Simulation summary

| Crystal | Symmetry | Case | Theory | Average outward relaxation of the first-neighbor shell around the defect [Å] | Maximum displacement of a host atom from its unrelaxed position [Å] |
|---|---|---|---|---|---|
| W-Mo-Cu-Al compound WMoCuAl<sub>5</sub> | P4/mmm | point defect Cu<sub>Al</sub> (q = 0) (next to 8 Al and 4 W), calculated in a cell of 32 atoms | DFT-PBE | -0.022 | 0.056 |
| As<sub>2</sub>Se<sub>3</sub> (arsenic triselenide) | C2/m | point defect Va<sub>Se</sub> (q = 0) (site 2 of 3), calculated in a cell of 30 atoms | r2SCAN+D3(BJ) | 0.082 | 0.683 |
| ordered Zr<sub>0.5</sub>Ti<sub>0.5</sub>N | P4/mmm | point defect Zr<sub>Ti</sub> (q = 0), calculated in a cell of 32 atoms | DFT-PBEsol | 0.052 | 0.053 |
| thallium indium nitride (TlInN<sub>2</sub>) | P3m1 | point defect Tl<sub>In</sub> (q = 0) (site 2 of 2), calculated in a cell of 32 atoms | DFT-PBEsol | 0.072 | 0.087 |
| scandium indium gallium oxide (ScInGa<sub>2</sub>O<sub>6</sub>) | P-3m1 | point defect Va<sub>O</sub> (q = 0) (next to 1 Ga and 3 Sc), calculated in a cell of 30 atoms | DFT-PBEsol | -0.056 | 0.616 |
| CsAs<sub>4</sub>F<sub>13</sub> | I-4 | point defect Va<sub>F</sub> (q = 0) (site 2 of 4), calculated in a cell of 36 atoms | DFT-PBEsol | -0.191 | 0.203 |
| ScTaO<sub>4</sub> (scandium tantalate) | Cmmm | point defect Va<sub>Sc</sub> (q = 0), calculated in a cell of 24 atoms | DFT-PBE | 0.132 | 0.507 |
| MgAu<sub>2</sub>SiO<sub>4</sub> | P-3m1 | point defect Mg<sub>Au</sub> (q = 0), calculated in a cell of 32 atoms | DFT-PBE | 0.046 | 1.436 |
| GeSi6C6Sn | Cm | neutral C vacancy (site 5 of 6), 42-atom cell | DFT-PBE | -0.012 | 0.199 |
| Ti<sub>3</sub>Se<sub>4</sub>Te<sub>2</sub> | P-3m1 | point defect Va<sub>Ti</sub> (q = 0) (next to 6 Te), calculated in a cell of 36 atoms | PBE+D3(BJ) | -0.079 | 0.079 |
| Ge3Si7 | P1 | neutral Si vacancy (site 2 of 7), 30-atom cell | DFT-PBE | -0.317 | 0.666 |
| Zr<sub>2</sub>CSe | R-3m | point defect Se<sub>C</sub> (q = 0), calculated in a cell of 28 atoms | DFT-PBEsol | 0.239 | 0.250 |